Computed values

* hexagonal LiBC [P-6m2, #187]: r²SCAN formation energy per atom -0.43 eV atom⁻¹
* orthorhombic ScAsO3 [Pnma, #62]: r²SCAN formation energy per atom -2.48 eV atom⁻¹
* rhombohedral NdYZn2As2O2 [R3m, #160]: r²SCAN formation energy per atom -2.01 eV atom⁻¹
* tetragonal bismuth vanadium oxide Bi2VO5 [I4mm, #107]: r²SCAN formation energy per atom -1.78 eV atom⁻¹
* tetragonal Ta4Pb intermetallic [P4/nmm, #129]: r²SCAN formation energy per atom 0.12 eV atom⁻¹
* cubic Ti7O6N2 [Fm-3m, #225]: r²SCAN formation energy per atom -2.62 eV atom⁻¹
* tetragonal tantalum vanadium carbide TaVC2 [I4_1/amd, #141]: r²SCAN formation energy per atom -0.58 eV atom⁻¹
* hexagonal cesium niobium telluride CsNbTe3 [P6_3/mmc, #194]: r²SCAN+rVV10 formation energy per atom -0.77 eV atom⁻¹
* orthorhombic Al16Hf7SiO40 [Pmm2, #25]: r²SCAN0 formation energy per atom -3.42 eV atom⁻¹
* half-Heusler ScRhTe: r²SCANh formation energy per atom -1.31 eV atom⁻¹
* rhombohedral barium iridium oxide Ba4IrO6 [R-3c, #167]: r²SCAN+rVV10 formation energy per atom -2.45 eV atom⁻¹
* hexagonal indium rhenium nitride InRe3N6 [P6_322, #182]: r²SCAN formation energy per atom -0.16 eV atom⁻¹
* triclinic CaSc22TcSe24S24 [P1, #1]: r²SCAN formation energy per atom -1.62 eV atom⁻¹
* monoclinic Sc6B8NF [P2_1/m, #11]: r²SCAN formation energy per atom -1.27 eV atom⁻¹
* hexagonal Rb2Si3O7 [P6_3/mmc, #194]: r²SCAN formation energy per atom -2.57 eV atom⁻¹
* hexagonal Pd3Au intermetallic [P6_3/mmc, #194]: r²SCAN formation energy per atom -0.03 eV atom⁻¹
* monoclinic vanadium sulfide V5S6 [C2/m, #12]: r²SCAN formation energy per atom -1.29 eV atom⁻¹
* Ti3NbC2N2 [R-3m]: r²SCAN formation energy per atom -1.38 eV atom⁻¹
* cubic cerium gallium oxide Ce3Ga5O12 [Ia-3d, #230]: r²SCAN formation energy per atom -2.73 eV atom⁻¹
* rhombohedral HfZr2Sb2N2 [R-3m, #166]: r²SCAN formation energy per atom -1.23 eV atom⁻¹
* tetragonal ordered AlSb0.375As0.625 [P-42m, #111]: r²SCAN+rVV10 formation energy per atom -0.44 eV atom⁻¹
* Ba3Si [Cmcm], no spin: r²SCAN+rVV10 formation energy per atom -0.27 eV atom⁻¹
* CaF2-type CoSi2: PBEsol formation energy per atom -0.58 eV atom⁻¹ [expt.: formation enthalpy -24.6 kcal/mol (298 K)]
* tetragonal ordered Ta0.5Nb0.5 [P4_2/mmc, #131]: r²SCAN formation energy per atom 0.04 eV atom⁻¹